Simulation summary

r²SCAN predicts that tetragonal Al4Au3Ba [P4/mmm] has a plasma energy of 5.63 eV, an RMS Fermi velocity of 8.09 ×10⁵ m/s, a ρ0 × λ of 13.3 ×10⁻¹⁶ Ω m², a lowest plasma frequency ωp of 3.93 eV, a maximum plasma energy ħω_p of 6.31 eV and a ρ × λ (best axis) of 10.6 ×10⁻¹⁶ Ω m².

r²SCAN predicts that orthorhombic Si2YZr [Amm2] has a plasma energy of 3.23 eV, an RMS Fermi velocity of 4.57 ×10⁵ m/s, a ρ0 × λ of 22.0 ×10⁻¹⁶ Ω m², a lowest plasma frequency ωp of 2.32 eV, a maximum plasma energy ħω_p of 4.35 eV and a ρ × λ (best axis) of 12.3 ×10⁻¹⁶ Ω m².

r²SCAN predicts that rhombohedral Al8BaCa3 [R3m] has a plasma energy of 4.72 eV, an RMS Fermi velocity of 6.37 ×10⁵ m/s, a ρ0 × λ of 14.6 ×10⁻¹⁶ Ω m², a lowest plasma frequency ωp of 4.22 eV, a maximum plasma energy ħω_p of 4.95 eV and a ρ × λ (best axis) of 13.4 ×10⁻¹⁶ Ω m².

r²SCAN predicts that HfTiCoRh [F-43m] has a plasma energy of 4.12 eV, an RMS Fermi velocity of 4.04 ×10⁵ m/s, a ρ0 × λ of 12.2 ×10⁻¹⁶ Ω m² and a current spin polarisation P of 43 %.

r²SCAN gives triclinic Ag2GaMg4Zn2 [P-1] a plasma energy of 5.28 eV, an RMS Fermi velocity of 8.95 ×10⁵ m/s, a ρ0 × λ of 16.8 ×10⁻¹⁶ Ω m², a lowest plasma frequency ωp of 4.36 eV, a maximum plasma energy ħω_p of 5.98 eV and a ρ × λ (best axis) of 13.8 ×10⁻¹⁶ Ω m².

r2SCAN+rVV10 predicts that SrBi [P4/mmm] has a plasma energy of 5.23 eV, an RMS Fermi velocity of 8.49 ×10⁵ m/s, a ρ0 × λ of 17.9 ×10⁻¹⁶ Ω m², a lowest plasma frequency ωp of 3.44 eV, a maximum plasma energy ħω_p of 7.65 eV and a ρ × λ (best axis) of 10.2 ×10⁻¹⁶ Ω m².

r²SCAN predicts that rhombohedral InPd8Sr3 [R3m] has a plasma energy of 2.75 eV, an RMS Fermi velocity of 3.91 ×10⁵ m/s, a ρ0 × λ of 26.7 ×10⁻¹⁶ Ω m², a lowest plasma frequency ωp of 2.43 eV, a maximum plasma energy ħω_p of 2.89 eV and a ρ × λ (best axis) of 24.5 ×10⁻¹⁶ Ω m².

r²SCAN predicts that tetragonal RuZnZr6 [I4/mmm] has a plasma energy of 2.98 eV, an RMS Fermi velocity of 3.17 ×10⁵ m/s, a ρ0 × λ of 19.1 ×10⁻¹⁶ Ω m², a lowest plasma frequency ωp of 2.45 eV, a maximum plasma energy ħω_p of 3.21 eV and a ρ × λ (best axis) of 16.6 ×10⁻¹⁶ Ω m².